{"formula": "MgCdSSe", "sg": "Pmm2, no. 25", "xc": "PET-OMAD-S (machine-learned potential)", "Hill shear modulus [GPa]": 14.94, "E_VRH [GPa]": 40.96, "Poisson's ratio νH in the Hill approximation": 0.371, "longitudinal sound speed in the polycrystalline material [km/s]": 4.236, "vt (polycrystal) [km/s]": 1.917, "θD from elastic constants [K]": 219.2}
{"formula": "Pb₄SSe₂Te", "sg": "P4/mmm, no. 123", "xc": "DFT (LDA)", "Hill shear modulus [GPa]": 31.89, "E_VRH [GPa]": 80.67, "single-crystal elastic constant C11 [GPa]": 101.4, "single-crystal elastic constant C12 [GPa]": 61.26, "single-crystal elastic constant C13 [GPa]": 10.69, "single-crystal elastic constant C33 [GPa]": 146.5}
{"formula": "SrNiGe₃", "sg": "I4mm, no. 107", "xc": "PET-OMat-S (machine-learned potential)", "Hill shear modulus [GPa]": 35.11, "E_VRH [GPa]": 90.69, "single-crystal elastic constant C11 [GPa]": 107.7, "single-crystal elastic constant C12 [GPa]": 56.24, "single-crystal elastic constant C13 [GPa]": 51.48, "single-crystal elastic constant C33 [GPa]": 119.2}
{"formula": "NaLi₃Te₂", "sg": "P4̄m2, no. 115", "xc": "PET-MAD-S 1.6+D3(BJ) (machine-learned potential)", "Hill shear modulus [GPa]": 14.62, "E_VRH [GPa]": 37.11, "single-crystal elastic constant C11 [GPa]": 48.40, "single-crystal elastic constant C12 [GPa]": 14.31, "single-crystal elastic constant C13 [GPa]": 17.45, "single-crystal elastic constant C33 [GPa]": 45.96}
{"formula": "Ga4PN3", "sg": "Cm", "xc": "DFT-PBEsol", "Hill shear modulus [GPa]": 77.97, "E_VRH [GPa]": 197.7, "largest normal-mode wavenumber at the simulation cell's Brillouin-zone center [1/cm]": 584.1, "mixing enthalpy with respect to P63mc GaN and P63mc GaP [meV per atom]": 215.0, "Poisson's ratio νH in the Hill approximation": 0.268, "empirical-model Hv [GPa]": 11.77}
{"formula": "TiTaN₂", "sg": "Pmmn, no. 59", "xc": "PET-OMat-S (machine-learned potential)", "Hill shear modulus [GPa]": 143.6, "E_VRH [GPa]": 370.1, "Poisson's ratio νH in the Hill approximation": 0.289, "longitudinal sound speed in the polycrystalline material [km/s]": 6.787, "vt (polycrystal) [km/s]": 3.700, "θD from elastic constants [K]": 567.2}
{"formula": "Al₂Si₂TeS", "sg": "P2/m, no. 10", "xc": "DFT (LDA)", "Hill shear modulus [GPa]": 19.43, "E_VRH [GPa]": 49.74, "largest normal-mode wavenumber at the simulation cell's Brillouin-zone center [1/cm]": 494.8, "Poisson's ratio νH in the Hill approximation": 0.280, "hole effective mass (harmonic mean over directions) [m_0]": 0.353, "mixing enthalpy with respect to R3̄m AlSiTe and R3̄m AlSiS [meV per atom]": 0.652}
{"formula": "Pb₄MgS₅", "sg": "R3̄m, no. 166", "xc": "PET-MAD-S 1.6 (machine-learned potential)", "Hill shear modulus [GPa]": 27.34, "E_VRH [GPa]": 71.09, "single-crystal elastic constant C11 [GPa]": 86.38, "single-crystal elastic constant C12 [GPa]": 40.08, "single-crystal elastic constant C13 [GPa]": 47.16, "single-crystal elastic constant C33 [GPa]": 94.33}
{"formula": "Cd₃HgZn₂TeSe₅", "sg": "Cm, no. 8", "xc": "DFT-PBEsol", "Hill shear modulus [GPa]": 18.19, "E_VRH [GPa]": 48.98, "largest normal-mode wavenumber at the simulation cell's Brillouin-zone center [1/cm]": 208.3, "mixing enthalpy with respect to Cm Cd₃HgZn₂Te₆ and Cm Cd₃HgZn₂Se₆ [meV per atom]": 7.205, "Poisson's ratio νH in the Hill approximation": 0.346, "longitudinal sound speed in the polycrystalline material [km/s]": 3.569}
{"formula": "AlGa₂BSb₃As", "sg": "Pm, no. 6", "xc": "SevenNet-l3i5 (machine-learned potential)", "Hill shear modulus [GPa]": 20.71, "E_VRH [GPa]": 54.68, "largest normal-mode wavenumber at the simulation cell's Brillouin-zone center [1/cm]": 545.9, "mixing enthalpy with respect to Pm AlB₃Sb₃As and Pm AlGa₃Sb₃As [meV per atom]": 37.24, "Poisson's ratio νH in the Hill approximation": 0.320, "empirical-model Hv [GPa]": 3.127}
{"formula": "TaAg₂In", "sg": "F4̄3m, no. 216", "xc": "PET-OMAD-S (machine-learned potential)", "Hill shear modulus [GPa]": 18.16, "E_VRH [GPa]": 52.02, "single-crystal elastic constant C11 [GPa]": 128.2, "single-crystal elastic constant C12 [GPa]": 126.9, "single-crystal elastic constant C44 [GPa]": 57.50, "Poisson's ratio νH in the Hill approximation": 0.432}
{"formula": "SrGdO₄", "sg": "Cm, no. 8", "xc": "MACE-MPA-0 (machine-learned potential)", "Hill shear modulus [GPa]": 28.44, "E_VRH [GPa]": 75.43, "Poisson's ratio νH in the Hill approximation": 0.326, "longitudinal sound speed in the polycrystalline material [km/s]": 4.490, "vt (polycrystal) [km/s]": 2.280, "θD from elastic constants [K]": 304.3}
{"formula": "MgGa₂SnAs₄", "sg": "I4̄2m, no. 121", "xc": "PET-MAD-S 1.6 (machine-learned potential)", "Hill shear modulus [GPa]": 29.76, "E_VRH [GPa]": 75.97, "single-crystal elastic constant C11 [GPa]": 80.96, "single-crystal elastic constant C12 [GPa]": 43.30, "single-crystal elastic constant C13 [GPa]": 43.67, "single-crystal elastic constant C33 [GPa]": 86.37}
{"formula": "Cu₂TlAlSe₃S", "sg": "P1, no. 1", "xc": "DFT-PBEsol", "Hill shear modulus [GPa]": 24.08, "E_VRH [GPa]": 64.46, "largest normal-mode wavenumber at the simulation cell's Brillouin-zone center [1/cm]": 392.4, "mixing enthalpy with respect to I4̄ Cu₂TlAlSe₄ and I4̄ Cu₂TlAlS₄ [meV per atom]": 1.558, "Poisson's ratio νH in the Hill approximation": 0.338, "longitudinal sound speed in the polycrystalline material [km/s]": 4.104}
{"formula": "V₃Si₂Ge₄", "sg": "C2, no. 5", "xc": "MACE-MPA-0 (machine-learned potential)", "Hill shear modulus [GPa]": 118.7, "E_VRH [GPa]": 290.2, "largest normal-mode wavenumber at the simulation cell's Brillouin-zone center [1/cm]": 335.8, "mixing enthalpy with respect to P6222 VGe₂ and P6222 VSi₂ [meV per atom]": 22.94, "Poisson's ratio νH in the Hill approximation": 0.223, "longitudinal sound speed in the polycrystalline material [km/s]": 7.089}
{"formula": "Ba4AlGaTe8", "sg": "Pm", "xc": "PET-OMat-S (machine-learned potential)", "Hill shear modulus [GPa]": 12.72, "E_VRH [GPa]": 32.42, "largest normal-mode wavenumber at the simulation cell's Brillouin-zone center [1/cm]": 319.6, "mixing enthalpy with respect to P21/m Ba₂AlTe₄ and P21/m Ba₂GaTe₄ [meV per atom]": 0.144, "Poisson's ratio νH in the Hill approximation": 0.274, "longitudinal sound speed in the polycrystalline material [km/s]": 2.804}